Computed values

[r2SCAN meta-GGA] monoclinic ScAl₃N₄ (31-3) surface in No. 8: E_surf = 1.93 J m-2
[r2SCAN+DMFT at 600 K] tetragonal Ba₃Ti₂O₆ in No. 139: magnetic-ion contribution to the states at the poorer edge of the DMFT gap (0 if there is no gap or a wide band sets it) = 0.00 %
[r2SCAN meta-GGA] Ag2HfTeO6 in R3: magnetic moment = 0.00 μB per atom
[r2SCAN+U] β-Mn₂V₂O₇ in No. 12: E_form = -2.33 eV per atom